First-principles data

When Al7P4As3 (R3, no. 146) is calculated with r2SCAN meta-GGA, the density ρ is 2.964 g/cm³, the avg. NN distance rNN is 2.391 Å, the unit cell dimension a is 10.40 Å, the unit-cell edge length c is 9.634 Å and the mean nearest-neighbour (NN) distance of arsenic for a coordination number of 4 is 2.447 Å. When Sr2SnI6 (C2/m, no. 12) is calculated with DFT-LDA, the atomic volume is 40.2 Å^3/atom. When MgCdGe2P4 (I-4, no. 82) is calculated with r2SCAN meta-GGA, the theoretical band gap is 1.76 eV. We ran TPSS on TaNbMo6 (Amm2) and found that its mean density of states in a window of roughly ±0.2 eV centred on EF is 0.513 states/eV per atom. We ran rVV10 on In2Bi2S5 (P-3m1) and found that its formation energy is -0.52 eV/atom. We ran WC on AlCoRuNi (Pmmm) and found that its theoretical band gap is 0.00 eV. When Zr2CoSi2 (C2/m, no. 12) (+1.6% uniaxial strain along [010], other dimensions held) is calculated with r2SCAN+rVV10, the mean density of states in a window of roughly ±0.2 eV centred on EF is 0.671 states/eV per atom, the strain energy is 3.359 meV atom⁻¹ and the uniaxial stress (+ tensile, − compressive) is 4.210 GPa. We ran GGA-PBEsol on Li2SnN2 (P-3m1, no. 164) (remark: without LO-TO splitting) and found that its maximum zone-center phonon frequency (no LO-TO splitting) is 573 cm-1. When SrMgLa2 (Pmm2) is calculated with GGA-PBEsol, the wavenumber of the lowest-lying optical phonon at the Brillouin zone centre (negative if imaginary) is 31.62 cm-1. We ran SevenNet-l3i5 (machine-learned potential) on KRbMgZn2Se4 (Cm, no. 8) and found that its incompressibility is 26 GPa. When Cs2PuCl6 (P-3m1, no. 164) (+1.6% biaxial strain in the (11-20) plane) is calculated with PET-OMat-S (machine-learned potential), the wavenumber of the lowest-lying optical phonon at the Brillouin zone centre (negative if imaginary) is 24.96 cm-1. We ran HSE06 hybrid DFT on Sc2Te3 (C2/c) (at 4 GPa) (remark: doubtful) and found that its theoretical lowest direct band-gap energy E_dir is 0.915 eV. When RbBeAs (P-6m2, no. 187) is calculated with GGA-PBEsol, the G_VRH is 29.88 GPa, the E_VRH is 72.00 GPa, the elastic stiffness coefficient c11 is 111.7 GPa, the elastic stiffness coefficient c12 is 27.30 GPa and the elastic stiffness coefficient c13 is 7.53 GPa. We ran GGA-PBEsol on CsH2N (Cm, no. 8) (-1% biaxial strain in the (100) plane) (remark: without LO-TO splitting) and found that its maximum zone-center phonon frequency (no LO-TO splitting) is 3357 cm-1. We ran HSE06 hybrid DFT on Cs2LiIrCl6 (Fm-3m) and found that its wavenumber of the lowest-lying optical phonon at the Brillouin zone centre (negative if imaginary) is -88.94 cm-1. We ran revTPSS on Al3NPAs (Imm2) and found that its formation energy is -0.56 eV/atom.